DFT results

Within r²SCAN on r²SCAN+rVV10 geometries, a C atom (bonded to 3 H and C; one of 3 alike) of intact adsorbed GaEt3 on bare NiSi(010), in the setting Pnma, whose b is the shortest axis (coverage 0.89 per nm²) (remark: the thin slab distorts; the surface is metastable, as it has a lower form; partly dissociated, with a bond stretched by over 18%; at best metastable, as a reacted form is lower) is found to have a C Bader charge (ground state) of 0.04 e, a Bader charge on C in the core-hole state, including the charge of the hole of -1.11 e, a Bader electrons gained by the adsorbate upon core-hole creation (overestimates the charge transfer) of 0.48 and a difference between the highest and lowest initial-state C 1s shifts of like atoms of 0.39 eV.
the Au-Ga compound AuGa (space group Pnma, No. 62) (r2SCAN structure, axes b < a < c) was studied in LAK + Boltzmann transport with a constant relaxation time (remark: the same calculation in r2SCAN missed its lab check on Hall coefficients for a constant mean free path; so anisotropic that a polycrystal's value can lie far from the mean), where its initial slope dρ_H/dB of the ordinary Hall resistivity for B ∥ a at 295 K (negative if electron-like) equals 0.294 ×10⁻¹⁰ m³/C, its ordinary Hall coefficient R<sub>0</sub> at 295 K in a weak field parallel to b (negative for electron-like carriers) equals -0.899 ×10⁻¹⁰ m³/C, its ordinary Hall coefficient R<sub>0</sub> in the low-field limit (T = 295 K, H ∥ c, negative for electrons) equals -0.215 ×10⁻¹⁰ m³/C and its orientationally averaged weak-field ordinary Hall coefficient at 295 K equals -0.274 ×10⁻¹⁰ m³/C.
Within LAK on r²SCAN geometries, 4H-SiC (P63mc) with P on 2.78% of the Si sites (1.3×10²¹ cm⁻³) (periodic array of neutral dopants, site beside 4 C (quasi-cubic), at the undoped r2SCAN lattice, site symmetry 3m, no spin-orbit coupling) (remark: the same calculation in HSE06 missed its lab check; another form is close in energy, and other methods may prefer it) is found to have an electron optical mass (pristine host, rigid-band model, same carrier concentration) of 0.456 m0 and an unscreened free-carrier plasma energy from rigid filling of the undoped host's conduction bands to the same electron concentration of 2.02 eV.
Within LDA on r²SCAN+rVV10 geometries, a free-standing (001) slab of polar orthorhombic (Pca21) ZrO<sub>2</sub> with 6 cation layers (polar axis c, 1×2 cell, with 1 × (OH⁻ added on the positive face and H⁺ added on the negative face) per 53 Å² cell) (remark: not checked against measurements; includes the effect of the field from its faces' net charge) is found to have a surface excess energy per unit area relative to the parent crystal and gaseous H<sub>2</sub>O at 0 K, averaged over both sides of 1.562 J m⁻² and an E<sub>rel</sub> w.r.t. monoclinic P21/c bulk and H<sub>2</sub>O(g) at 0 K of 473.8 meV per cation.
Within r²SCAN+rVV10, the reaction Mo(CO)6 → Mo(CO)5* + CO at a full inhibitor layer of HCOOH (bound by HCOOH + NH2* → CHO2* + NH3; 4.3 per nm²) on amorphous Si3N4 with 4.3 NH2 and 4.3 NH per nm² (1.16 nm² cell) (remark: not checked against measurements; its edge-sharing tetrahedra may be unusually reactive; one patch of a glass that a learned potential made; the separated products may be too high; the slab has a lower form) is found to have a reaction energy from the separated reactants to the separated products of 0.74 eV.
Within ωB97X-D3(BJ), the gas-phase reaction WCl5 + Si(OH)2(OSiH3)2 → W(OSi(OH)(OSiH3)2)Cl4 + HCl (second reactant: a molecular model of a geminal silanol; surface modeled: silica) is found to have an entropy of reaction at 298 K and 1 bar of -47.7 J/(mol K) and a change in zero-point energy on reaction of -7.5 kJ mol⁻¹.
H bound to the Ni vacancy in Ni-Al compound Ni<sub>2</sub>Al<sub>3</sub> (space group P-3m1, No. 164) (H next to 2 Al) was studied in r2SCAN, where its net Bader charge of hydrogen equals -0.88 e and its QTAIM atomic basin volume of H equals 9.1 Å^3.
An N atom (bonded to 2 C and Zr; accepting an H bond from O) of intact adsorbed ZrCp(NMe2)3 on am-InGaZnO<sub>4</sub> with a surface OH concentration of 6.9 per nm² (coverage 0.86 per nm²) was studied in r²SCAN ΔSCF on r²SCAN+rVV10 geometries (remark: its lab check passed, but had no case like this; one small patch, and a learned potential made the glass; the surface is metastable, as it has a lower form; at best metastable, as a reacted form is lower), where its binding energy E<sub>b</sub> of the nitrogen 1s level with respect to the vacuum level of the surface without adsorbates (calibrated to one measured line) equals 402.60 eV.
Within B3LYP-D4/C-PCM, the second transition state in the aqueous cleavage of the Si-C bond of Si(OSiH3)(OH)2-CH3 (a cluster model of a low-k organosilicate) by water (3 further explicit waters, in pure water, associative path; at this point: 2 H transfers) is found to have a Si–C distance to the leaving group of 1.881 Å and a magnitude of the imaginary frequency ν‡ of 528 cm-1.
Within one-shot HSE06 on r²SCAN+rVV10 orbitals and geometries, a substrate-free TiO<sub>2</sub> film (tetragonal rutile, P42/mnm) with (100) orientation and 6 layers of cations (2×2 cell, with 8 H2O taken up on each face per 54 Å² cell) (remark: not checked against measurements; some molecules are loosely bound and turn easily; sensitive to the arrangement of H; one-shot gaps come out too wide in this compound; the k-mesh can miss a band edge) is found to have an electron affinity averaged over both surfaces of 3.06 eV and a theoretical band gap (counting any surface states) of 3.99 eV.
The jump of one host Al atom into a neighboring Al vacancy in AuAl (space group P21/m) (2.99 Å jump with fractional vector 0.16, -0.5, 0.36, from the 2e Al site whose nearest neighbor is Au at 2.61 Å to an equivalent one, cell with β = 92°) was studied in RPBE (remark: not checked against measurements), where its migration barrier equals 0.58 eV.
the gas-phase dissociative electron attachment e⁻ + TiCl4(NCMe) → TiCl3(NCMe) + Cl⁻ (NCMe: acetonitrile) was studied in ωB97M-V//ωB97X-D3(BJ) (remark: not checked against measurements), where its E<sub>th</sub> (thermochemical, 0 K) equals -0.69 eV.
Within ωB97M-V//PBE0-D3(BJ), the gas-phase reaction AlMe2(acac) → AlMe2 + acac (acac: acetylacetonato) (remark: not checked against measurements) is found to have an enthalpy of bond dissociation at 298 K of 582.3 kJ mol⁻¹, a free energy change ΔG for the reaction at 298 K, 1 bar of 519 kJ mol⁻¹, a free energy change ΔG for the reaction at 500 K, 1 bar of 475 kJ mol⁻¹ and a free energy change ΔG for the reaction at 700 K, 1 bar of 432 kJ mol⁻¹.
Within r²SCAN on r²SCAN+rVV10 geometries, the reaction Si-O + H2 → Si-H + H-O of one molecule with one Si-O bond in a-SiOCN containing 11 at.% H (Si<sub>40</sub>O<sub>40</sub>N<sub>18</sub>C<sub>10</sub>H<sub>14</sub> cell) (at one 1.63 Å bond picked as typical, with the attacked Si bonded to 3 O and 1 C, and the leaving O to 2 Si at an angle of 160° to the bond) (remark: the same calculation in r2SCAN+rVV10 missed its lab check on reaction energies; the glass is a bond-switching model) is found to have an energy change on reaction, starting from the free gas and the gas-free glass (negative when favoured) of 2.29 eV.
Within rev-vdW-DF2, the band of the scissor of SiH2 bonded to two Si (one mode per cell) at the reacting site after the step Si2H6(g) → Si2H5* + H* (at the two atoms of one dimer (bare Si and bare Si)) on otherwise hydrogen-saturated 2×1 silicon (001) surface (2.4 nm² cell) (remark: the product may have lower forms) is found to have a harmonic vibrational frequency of 884 cm-1.
3.12 cat.% Si-doped tetragonal Hf<sub>0.5</sub>Zr<sub>0.5</sub>O<sub>2</sub> (P42/nmc) with 3.12% uncompensated O vacancies per O site (stress-free, one quasi-random Zr16Hf15SiO62 cell) was studied in r²SCAN+rVV10, where its ECN of O equals 3.2 and its mean bond distance of O to its bonded neighbours equals 2.111 Å.
the sublimation In2(OtBu)6(s) → In2(OtBu)6(g) (molecular crystal, space group P-1, 1 formula unit per primitive cell, an ordered model of a disordered crystal) was studied in r²SCAN-D4//rev-vdW-DF2 (remark: the same calculation in rev-vdW-DF2 missed its lab check on differences between like compounds), where its sublimation energy excluding zero-point and thermal contributions equals 126.8 kJ mol⁻¹, its ΔH<sub>sub</sub>(298 K) equals 123.3 kJ mol⁻¹ and its van der Waals (D4) contribution to the static-lattice sublimation energy equals 97.2 kJ mol⁻¹.
Within harmonic transition-state theory on RPBE//rev-vdW-DF2, the surface reaction cyclo[CCHCHCHCH](ads) → cyclo[CCCHCHCH](ads) + H(ads) on IrAl(110) with mixed Al/Ir termination is found to have a log10 k<sub>fwd</sub> (s⁻¹) at 200 °C of 9.0, a log10 k<sub>fwd</sub> (s⁻¹) at 300 °C of 9.7, a log10 k<sub>fwd</sub> (s⁻¹) at 400 °C of 10.2 and a log10 of the site-normalized backward rate constant in s⁻¹ at unit coverages, 300 °C of 5.1.
NH-precovered Ru(0001) (5.9 NH per nm²) with adsorbed NH<sub>3</sub> (1.02 nm² cell) was studied in optB88-vdW//rev-vdW-DF2 (remark: the same calculation in rev-vdW-DF2 missed its lab check on clean surfaces), where its energy of adsorption (negative = exothermic) equals -0.93 eV and its adsorption energy relative to that on the clean surface (positive = destabilized) equals 0.24 eV.
Within ωB97M-V/SMD//B3LYP-D4, the aqueous cleavage of the Si-C bond of Si(OH)3-CH(SiH3)2 (a cluster model of SiC or SiCO) by water (3 further explicit waters, in pure water, associative path) (remark: this method missed its lab check) is found to have a free energy of the pre-reaction complex with respect to the isolated reactants at 25 °C of 10.3 kJ mol⁻¹, a Gibbs energy of the addition intermediate at 25 °C measured from the isolated reactants of 107.3 kJ mol⁻¹, a ΔG(TS2) vs. separated reactants (Si–C scission, 3 H transfers, 25 °C) of 152.9 kJ mol⁻¹ and a ΔG of the product complex vs. separated reactants (25 °C) of -65.5 kJ mol⁻¹.
Within LAK on r²SCAN geometries, a Zn atom (neighbours O at 1.94, 1.96 and 2.03 Å; H at 1.64 Å; nearest metal Zn at 2.79 Å; 1.64 Å from the defect) at an O vacancy holding two H (charge 0; as two H on metals; the missing O was bonded to 2 In and 2 Zn; nearest metals Zn at 1.9 Å, Zn at 2.3 Å, In at 2.4 Å, In at 2.6 Å and Zn at 2.7 Å) in amorphous InZnO_x (In/Zn = 1/3) (remark: such values missed their lab check; a learned potential made the glass; includes a lasting rearrangement of the glass) is found to have a ⁶⁷Zn NQCC (C_Q) of 31.0 MHz and an electric field gradient asymmetry parameter of 0.49.
Within PBE0-D3(BJ)/SMD//B3LYP-D4, the aqueous cleavage of the Si-O bond of Si(CH2Cl)(OH)2-OSiH3 (a cluster model of a low-k film or a silane's monolayer) by HF with H3O⁺ (3 further explicit waters, etchant at 1 mol/L, its parts already together, associative path) (remark: this method missed its lab check) is found to have a free energy of activation ΔG<sub>act</sub> (25 °C, max. rise from reactants or any prior minimum) of 71.7 kJ mol⁻¹ and a base-10 logarithm of the per-bond Eyring rate in s⁻¹ at 25 °C and a pre-associated etchant concentration of 1 mol L⁻¹ of 0.2.
the antipolar o-phase of HfO<sub>2</sub> with space group P 2_1/b 2_1/c 2_1/a (Pbca) (stress-free) was studied in r²SCAN+rVV10, where its average QTAIM atomic charge of Hf equals 2.73 e and its average QTAIM atomic charge of O equals -1.37 e.
Within TASK on r²SCAN geometries, ZnO (P63mc) with Mo on 2.08% of the Zn sites (8.8×10²⁰ cm⁻³) (periodic array of neutral dopants, at the undoped r2SCAN lattice, no spin-orbit coupling) (remark: the same calculation in HSE06 missed its lab check) is found to have an optical effective mass along the c axis (undoped host, rigid bands, same electron concentration) of 0.491 m0 and an optical effective mass perpendicular to the c axis (undoped host, rigid bands, same electron concentration) of 0.513 m0.